Calculated properties

compound	space group	case	theory	result
La3Pt4Zn4	Immm	-	r²SCAN	mean atomic volume 20 Å^3/atom
BiSbO3	F-43m	-	HSE06	calculated band gap 3.6 eV
Na3AuTe2	R-3c	gap: own, wavelength: 589, thickness: 500	r²SCAN+rVV10 with independent particles and r²SCAN+rVV10's gap, at long wavelengths	zero-frequency IPA refractive index n(0) 2.41; long-wavelength birefringence in the independent-particle approximation 0.660
Ge2PoO6	P-31m	-	a calculation of effective masses (r²SCAN on HSE06's structure, without spin-orbit coupling)	effective hole mass mh* along the direction of smallest mass 0.46 mₑ; largest principal effective mass of holes 0.73 mₑ; splitting between the top two valence bands at the VBM 1.39 eV; minimum energy separation to the next conduction band for states near the CBM 0.02 eV; minimum VB1–VB2 splitting over states near the VBM 1.12 eV